First-principles data

Within r2SCAN+rVV10, La2(C3H2O6)3·6H2O (space group R32) is found to have a layer exfoliation energy of 40.1 meV Å⁻², an E_exf per atom of 62 meV atom⁻¹, an interlayer binding energy without relaxation of the isolated layer of 87.4 meV Å⁻² and a single-layer ionisation potential of 6.70 eV.

Hf on Si's site next to interstitial O in beta-Si3N4 (space group P63/m) was studied in HSE06, where its Eb (Hf_Si× + O_i× ⇌ (Hf_Si–O_i)×, energy released on pairing) equals 1.01 eV.